We ran r2SCAN+rVV10 on SrRhBi [Pnma] and found that its density is 8.86 g/cm³, its energy above competing phases is 81 meV/atom, its cohesive energy is 4.04 eV/atom and its states at Fermi level is 0.60 per eV per atom.

We ran r²SCAN on scheelite-type YAsO4 and found that its density is 5.41 g/cm³, its energy above competing phases is 7 meV/atom and its cohesive energy is 5.67 eV/atom. As measured, YAsO4 (chernovite, I41/amd) has a density of 4.866 g/cm³ (single crystal, calculated from X-ray cell).

We ran r2SCAN+rVV10 on BaLaO [P4/nmm, tetragonal] and found that its density is 4.21 g/cm³, its energy above competing phases is 52 meV/atom, its cohesive energy is 5.14 eV/atom and its states at Fermi level is 0.62 per eV per atom.

When Ho2Hg3Pb3 [Pmmm, orthorhombic] is calculated with r²SCAN, the density is 12.65 g/cm³, the energy above competing phases is 4 meV/atom and the states at Fermi level is 0.46 per eV per atom.

We ran r2SCAN+rVV10 on SmIO5 [C2/c, monoclinic] and found that its density is 5.96 g/cm³ and its energy above competing phases is 66 meV/atom.

We ran r2SCAN+rVV10 on orthorhombic SiSe2 [Ibam] and found that its density is 3.68 g/cm³, its energy above competing phases is 15 meV/atom and its cohesive energy is 3.90 eV/atom. When SiSe2 (Ibam) is measured, the density is 3.65 g/cm³. When SiSe2 (phase not stated) is measured, the cohesive energy is 3.61 eV per atom (heats of formation).

We ran r²SCAN on BaLaCuTe3 [Pnma] and found that its density is 5.88 g/cm³, its energy above competing phases is -17 meV/atom and its cohesive energy is 4.32 eV/atom.

We ran r2SCAN+U+rVV10 on monoclinic Gd2MoO6 and found that its density is 7.17 g/cm³ and its energy above competing phases is -58 meV/atom.

We ran r²SCAN on Er2Ni2Cd [P4/mbm, tetragonal] and found that its density is 9.87 g/cm³, its energy above competing phases is 21 meV/atom and its states at Fermi level is 0.67 per eV per atom.

We ran r²SCAN on TiTe [Pnma, orthorhombic] and found that its density is 6.37 g/cm³, its energy above competing phases is 44 meV/atom and its states at Fermi level is 0.54 per eV per atom.

We ran rev-vdW-DF2 on 2H-MoTe2 and found that its density is 7.66 g/cm³ and its energy above competing phases is -77 meV/atom. In experiments on it, the density is 7.7 g/cm³ (hexagonal, 298 K).

When NaI3O8 [P-4, tetragonal] is calculated with r²SCAN, the density is 4.61 g/cm³, the energy above competing phases is -16 meV/atom and the cohesive energy is 2.84 eV/atom.